When a free-standing [100] NW (diameter 1.02 nm) of titanium monosilicide (Pnma, #62) (36 atoms per unit cell, composition Ti<sub>18</sub>Si<sub>18</sub>, T = 300 K, transport along the wire axis) is calculated with RPBE on rescaled r2SCAN geometries (remark: not checked against measurements; functionals differ widely on its moments), the ballistic conductance is 1.60 G₀, the ballistic conductance per cross-sectional area is 0.149 ×10¹⁵ S/m², the ratio to the bulk's ballistic conductance per area is 0.614, the ratio to the bulk's conductivity (at the same constant relaxation time) is 0.202 and the share of the ballistic conductance in the majority spin channel is 47 %.
When amorphous Ta36Ti24N40 (melt-quenched) is calculated with PBEsol (remark: one sample is partly crystalline; a learned potential made the glass), the density of states at the Fermi level is 0.46 states/(eV atom).
We ran r²SCAN on one impact of a neutral 25 eV Kr atom on bare Ru(0001) (incident along the normal, on a line that passes 0.77 Å from Ru at the top and 1.30 Å from Ru 2.0 Å below the top, slab at 0 K, at the moment of the greatest force on the projectile) (remark: not checked against measurements; one trajectory, not a mean) and found that its potential energy (relative to the slab at rest and the projectile far away) is 12.90 eV.
We ran r2SCAN + T-matrix and Boltzmann transport on the Ba<sub>In</sub> defect in indium gallium zinc oxide (R3m, #160) (ordered host, defect charge -1, defect density 1E20/cm³, carrier scattering of phonons omitted, direction-averaged) (remark: this method missed its lab check on dopants that give free carriers; the defect's scattering is probably a little low; the real, disordered material conducts heat much less well) and found that its lattice thermal conductivity at 300 K (free paths limited by boundaries to 20 nm) is 5.11 W/(m K), its lattice thermal conductivity at 300 K (free paths limited by boundaries to 100 nm) is 8.61 W/(m K) and its lattice thermal conductivity at 300 K (free paths limited by boundaries to 1000 nm) is 13.8 W/(m K).